Cu2Mn3O8 (space group C2/m) was studied in HSE, where its clamped-ion dielectric permittivity ε(∞) equals 6.27, its n equals 2.50, its n_max − n_min equals 0.400, its sub-bandgap reflectance equals 0.184 and its electronic contribution to the polarizability equals 19.9 Å³ per formula unit. NH4AlF4 (space group P42/mbc) was studied in r2SCAN and r2SCAN+rVV10, where its clamped-ion dielectric permittivity ε(∞) equals 2.07, its ionic contribution to the dielectric constant equals 4.02, its n equals 1.44, its n_max − n_min equals 0.016, its sub-bandgap reflectance equals 0.032 and its electronic contribution to the polarizability equals 4.97 Å³ per formula unit. In the lab, NH4AlF4 (phase not stated) shows a refractive index of 1.4 (at 589 nm). O2RbY (space group R-3m) was studied in r²SCAN, where its clamped-ion dielectric permittivity ε(∞) equals 3.44, its ionic contribution to the dielectric constant equals 10.6, its n equals 1.86, its n_max − n_min equals 0.097, its sub-bandgap reflectance equals 0.090 and its electronic contribution to the polarizability equals 7.32 Å³ per formula unit. Within r2SCAN+U and HSE06, orthorhombic perovskite CrO3Sc is found to have a clamped-ion dielectric permittivity ε(∞) of 4.85, an ionic contribution to the dielectric constant of 14.5, a n of 2.20, a n_max − n_min of 0.063, a sub-bandgap reflectance of 0.141 and an electronic contribution to the polarizability of 6.69 Å³ per formula unit.